First-principles data

GaN:Ge (P6₃mc) with [Ge] = 9.2×10²⁰ cm⁻³ (2.08% of N sites), periodic array of neutral dopants, at the undoped r2SCAN lattice, no spin-orbit coupling / LAK on r²SCAN geometries (remark: not checked against measurements; the valence band edge is ill-defined) / calculated mean energy of the lowest minority-spin impurity band in the gap (above the valence band edge): 0.82 eV / calculated bottom of the lowest minority-spin impurity band in the gap (above the valence band edge): 0.79 eV / calculated top of the lowest minority-spin impurity band in the gap (above the valence band edge): 0.84 eV / occupied fraction of the lowest minority-spin defect band inside the band gap: 100 % / share on Ge of the lowest minority-spin impurity band in the gap: 29 % / weight of the lowest minority-spin in-gap impurity band on the atoms neighboring Ge: 24 %
4H-SiC (P63mc) with Al on 2.78% of the C sites (1.3×10²¹ cm⁻³), periodic array of neutral dopants, site beside 4 Si (quasi-cubic), at the undoped r2SCAN lattice, site symmetry 3m, no spin-orbit coupling / LAK on r²SCAN geometries (remark: not checked against measurements; another form is close in energy, and other methods may prefer it) / calculated mean energy of the lowest minority-spin impurity band in the gap (above the valence band edge): 1.11 eV / calculated bottom of the lowest minority-spin impurity band in the gap (above the valence band edge): 0.95 eV / calculated top of the lowest minority-spin impurity band in the gap (above the valence band edge): 1.29 eV / occupied fraction of the lowest minority-spin defect band inside the band gap: 100 % / share on Al of the lowest minority-spin impurity band in the gap: 22 % / weight of the lowest minority-spin in-gap impurity band on the atoms neighboring Al: 34 %